DFT results

Ta2Se5 (Pmmn) (under biaxial strain of -3% in the (001) plane) was studied in DD-r2SCANH, where its calculated min. direct gap equals 1.373 eV. TiIrNi2Ge2 (P4mm) was studied in PET-OMat-S (machine-learned potential) (remark: without LO-TO splitting), where its highest-frequency Γ mode without LO–TO splitting equals 298 cm^-1. Hf3Zr2VN6 (P3m1) (under biaxial strain of +1% in the (0001) plane) was studied in HLE17, where its electronic density of states near the Fermi level (within about 0.4 eV) equals 0.489 states/eV per atom. Zr3TiCo4Ge4 (Pm) was studied in r2SCAN, where its volume per atom equals 15 Å^3/atom. LiO2Br (P4_2/ncm) (under biaxial strain of -2.4% in the (001) plane) was studied in MACE-MPA-0+D3(BJ) (machine-learned potential), where its strain-induced change in total energy equals 2.922 meV/atom and its average of the two in-plane principal stresses (tension taken as positive) equals -1.480 GPa. Sc3Cu2Ag3 (P-62m) was studied in SevenNet-l3i5 (machine-learned potential), where its incompressibility equals 80 GPa. Within PET-OMat-S (machine-learned potential), Co2NiSi2 (R3m) (remark: without LO-TO splitting) is found to have a highest-frequency Γ mode without LO–TO splitting of 377 cm^-1. FeSi-type chromium monosilicide (under uniaxial strain of -4.5% in the [110] direction, other dimensions fixed) was studied in r2SCAN, where its ⟨d_NN⟩ equals 2.258 Å, its shortest bond length from Cr to its first coordination sphere equals 2.234 Å and its maximum first-shell bond length around chromium equals 2.806 Å. Ti3Au (P4/mmm) (in the Zr3Au lattice) was studied in r2SCAN, where its electronic density of states near the Fermi level (within about 0.2 eV) equals 1.280 states/eV per atom and its average v_F equals 1.726 10⁵ m/s. Cu6In2SnSb (Pmm2) (in the Ni6In2SnSb lattice) was studied in r2SCAN, where its electronic density of states near the Fermi level (within about 0.2 eV) equals 0.269 states/eV per atom. ZrSeTe (I2_12_12_1) (+0.5% uniaxial strain parallel to [010]) was studied in GW (G0W0 from HSE06), where its strong-absorption edge at α = 10 × 10⁴ cm⁻¹ equals 2.781 eV, its reflectivity R(λ = 589 nm) equals 22.02 %, its refractive index at 589 nm equals 2.768, its extinction coefficient k at 589 nm equals 0.000, its refractive index at 193 nm equals 1.464 and its extinction coefficient k at 193 nm equals 1.506. Within r2SCANh, C5H5Cl3Zr (P2_1/m) (at a pressure of 1.5 GPa) is found to have a calculated min. direct gap of 4.509 eV. BaSrCu2S2F2 (P4mm) was studied in vdW-DF2, where its effective mass of electrons equals 0.33 m_e. Within r2SCAN, NbWRu2Ni4Si10 (C2) (at a pressure of 1.5 GPa) is found to have a lattice parameter a of 5.556 Å, a lattice parameter b of 16.55 Å, a unit-cell edge length c of 5.554 Å, a theoretical density of 6.471 g cm⁻³, a ⟨d_NN⟩ of 2.367 Å and a shortest bond length from W to its first coordination sphere of 2.440 Å. ScPt5In2 (I4/mmm) (under biaxial strain of -1.5% in the (001) plane) was studied in r2SCAN, where its volume per atom equals 17 Å^3/atom. Within LDA, Mo3ReS6Te2 (Imm2) is found to have a calculated energy band gap of 0.0 eV. RbBe4As3 (P4/mmm) was studied in LMBJ, where its calculated min. direct gap equals 1.332 eV. Within SevenNet-0 (machine-learned potential), Sc4SnSiS2 (I-4m2) is found to have an E_form of -1.2 eV/atom. calcium subnitride (Ca2N) (R-3m) was studied in HSE06+D3(BJ), where its electronic density of states near the Fermi level (within about 0.2 eV) equals 0.222 states/eV per atom and its average v_F equals 6.123 10⁵ m/s. HfPtVS6 (P-31m) was studied in LDA, where its electronic density of states near the Fermi level (within about 0.4 eV) equals 0.371 states/eV per atom, its spin polarisation near the Fermi level equals 55.34 % and its maximum site-projected spin moment equals 0.951 μB. Within LAK, MgSb2 (Cmce) (remark: doubtful: it includes the strain energy of another functional's geometry) is found to have an E_form of -0.1 eV/atom. C22H12Se4 (P-1) (on the lattice of C22H12S4) was studied in HSE06+D3(BJ), where its calculated min. direct gap equals 2.280 eV and its directionally averaged hole effective mass (harmonic mean) equals 1.782 m_e. Pb2SnS3 (Amm2) (-0.5% uniaxial strain parallel to [001]) was studied in LDA, where its calculated min. direct gap equals 0.570 eV. potassium chromate(V) (K3CrO4) (I-42m) was studied in r2SCAN, where its E_form equals -2.0 eV/atom. Within r2SCAN, GeSiC (Ima2) (at a pressure of 9 GPa) is found to have a lattice parameter a of 2.567 Å, a lattice parameter b of 5.081 Å, a unit-cell edge length c of 11.66 Å, a theoretical density of 4.922 g cm⁻³, a ⟨d_NN⟩ of 1.836 Å and a shortest bond length from Si to its first coordination sphere of 1.893 Å. LuGaB2O6 (R-3) was studied in HSE12s, where its effective mass of electrons equals 0.56 m_e. Within PET-MAD-S 1.6 (machine-learned potential), MgSc2Se2Te2 (C2) (remark: without LO-TO splitting) is found to have a highest-frequency Γ mode without LO–TO splitting of 281 cm^-1. Within LDA, CaRuFeP2 (I-4m2) is found to have a volume per atom of 14 Å^3/atom. LaZrNi2Ge2 (P-3m1) was studied in PBEsol+DMFT, where its maximum PM-phase persistent d-shell moment equals 0.063 μB, its highest instantaneous on-site magnetic moment of the d electrons equals 1.014 μB and its quasiparticle mass enhancement equals 1.170. TiMoGe (Pnma) (+2% uniaxial strain parallel to [010]) was studied in PET-OMat-S (machine-learned potential), where its volume per atom equals 16 Å^3/atom. cesium tetrafluoromanganate(II) (Cs2MnF4) (I4/mmm) was studied in PBEsol+SOC (remark: not the ground state), where its maximum site-projected spin moment equals 4.539 μB and its maximum absolute m_orb over all atomic sites equals 0.001 μB. niobium monoselenide (NbSe) (P6_3/mmc) (in the NbS lattice) was studied in vdW-DF3-opt1, where its electronic density of states near the Fermi level (within about 0.2 eV) equals 0.625 states/eV per atom and its average v_F equals 5.442 10⁵ m/s.